Computed values

Task: estimate the DFT (r2SCAN) result for Sc5AuIn4 (space group P4/mmm).
Answer: elastic constant C11 93.6 GPa, elastic constant C12 56.1 GPa, elastic constant C13 70.8 GPa, elastic constant C33 95.8 GPa, elastic constant C44 58.6 GPa and elastic constant C66 52.2 GPa

Task: estimate the DFT (r2SCAN) result for CmMnAsO (space group P4/nmm).
Answer: calculated band-gap energy 0.78 eV